Be2SnGeP4 in I-4, -1% biaxial strain in the (001) plane by PET-OMat-S+D3(BJ) (machine-learned potential) → strain energy 1.660 meV/atom, direction-averaged in-plane stress σip (positive for tension) -1.492 GPa
NaAsS2 in C2/c by LDA → ΔEf -0.69 eV atom⁻¹
In4AlAs5 in R3m by BEEF-vdW → atomic volume 28.8 A^3/atom
LiTiPdAl in F-43m by HSE → computed energy band gap 1.13 eV
ordered MgBiS2I0.5Br0.5 in Cm by vdW-DF-cx → enthalpy of mixing ΔH_mix from the C2/m end members MgBiS2Br and MgBiS2I -2.874 meV/atom
Nb3ZnPt4 in I4/mmm by r²SCAN → density of states within about 0.4 eV of the Fermi energy 0.636 states/eV per atom, highest Γ-point phonon frequency of the simulation cell 238.0 cm⁻¹, enthalpy of mixing ΔH_mix from the P4/mmm end members NbPt and ZnPt 130.0 meV/atom
Ge5C3 in Cm, +2% biaxial strain in the (001) plane, other dimensions held by GGA-PBEsol (remark: without LO-TO splitting) → highest-frequency Γ mode without LO–TO splitting 914 cm⁻¹
CsZnBiF6 in P312, -0.5% biaxial strain in the (10-10) plane by evGW0@PBEsol → computed energy band gap 7.76 eV
V2WSi2 in P4/mbm by HISS → computed energy band gap 0.00 eV
AuAgCl6 in R-3 by GGA-PBEsol (remark: doubtful) → me* 0.54 m₀
Cd3ZnTe4 in Amm2, -1.5% uniaxial strain along [100] by bond-order (force field) (remark: without LO-TO splitting) → highest-frequency Γ mode without LO–TO splitting 225 cm⁻¹
CrIrSe in Cmcm by r2SCAN+D3(BJ) (remark: without LO-TO splitting) → highest-frequency Γ mode without LO–TO splitting 345 cm⁻¹
CuCd2 in Fm-3m by PET-OMAD-S (machine-learned potential) → highest Γ-point phonon frequency of the simulation cell 181.7 cm⁻¹
ordered Si0.5Sn0.5 in Pmma, +3.6% biaxial strain in the (001) plane by OFR2 → atomic volume 27.6 A^3/atom
ordered EuCuSi0.5Ge0.5 in P-6m2 by GGA-PBEsol (remark: without LO-TO splitting) → highest-frequency Γ mode without LO–TO splitting 301 cm⁻¹
PdMn7 in Fm-3m, -1% biaxial strain in the (001) plane by PBEsol+SOC (remark: doubtful: the cells may be in different spin or electronic states, so their differences needn't come from the stated change) → net magnetization 0.31 μB/atom
MoRh2Cu in Pmmm by r²SCAN → ΔEf -0.12 eV atom⁻¹
SrZnTeO5 in C2/c by EV93 → ε∞ (isotropic average) 3.586, direction-averaged n(0) 1.894
Ba4Zn5Bi in C2/m by GGA-PBEsol → density of states within about 0.4 eV of the Fermi energy 0.717 states/eV per atom, Hill-averaged shear modulus GH 12.68 GPa, Young's modulus (Voigt–Reuss–Hill average) 32.61 GPa, highest Γ-point phonon frequency of the simulation cell 173.4 cm⁻¹, Poisson's ratio (Voigt–Reuss–Hill average) 0.286, polycrystalline longitudinal elastic wave velocity vl 2.616 km s⁻¹
Rb2LiRhBr6 in P-3m1, +3% uniaxial strain along [11-20] by HSE → computed direct band gap 2.830 eV
K2TlTaSe4 in I-42m, -1.2% biaxial strain in the (001) plane by GGA-PBEsol → softest optical mode frequency at q = 0 (negative if unstable) 40.30 cm⁻¹, ε∞ (isotropic average) 5.808, direction-averaged n(0) 2.410, Δn (ne − no) 0.425
Cd2MnS3 in P63mc, +1% biaxial strain in the (11-20) plane by r²SCAN (remark: not the ground state) → softest optical mode frequency at q = 0 (negative if unstable) 26.32 cm⁻¹
Cu2SiS3 in Cmc21 by HSE → computed energy band gap 2.33 eV; vs expt.: Cu2SiS3 (phase not stated): band gap 2.56 eV
iron diantimonide (FeSb2) in I4/mcm by MACE-MPA-0 (machine-learned potential) → softest optical mode frequency at q = 0 (negative if unstable) -47.03 cm⁻¹
TiMnIr8 in P4/m by PET-OMat-S (machine-learned potential) → polycrystalline transverse sound velocity 2.919 km s⁻¹, ΘD (elastic) 396.3 K
ordered Sc2TiMg0.5Zn0.5N in I4/mmm by r²SCAN (remark: without LO-TO splitting) → highest-frequency Γ mode without LO–TO splitting 541 cm⁻¹
full-Heusler MnCo2Al, +1.6% biaxial strain in the (001) plane by HSE (remark: doubtful; without LO-TO splitting) → highest-frequency Γ mode without LO–TO splitting 284 cm⁻¹
Ge3Si in P3m1, +2% biaxial strain in the (0001) plane by HSE → computed energy band gap 0.27 eV
TiPd7 in I4/mmm by GGA-PBEsol → ΔEf -0.39 eV atom⁻¹
InAlSe2 in C2/c by r²SCAN → softest optical mode frequency at q = 0 (negative if unstable) 24.20 cm⁻¹
ordered Sc0.5In0.5WN3 in Pm, -3% biaxial strain in the (100) plane, other dimensions held by LDA → computed energy band gap 1.36 eV
RbNaZnS2 in C2/c, +5.4% shear strain between [010] and [100] by r2SCAN+D3(BJ) → strain energy 3.410 meV/atom, tangential stress 0.816 GPa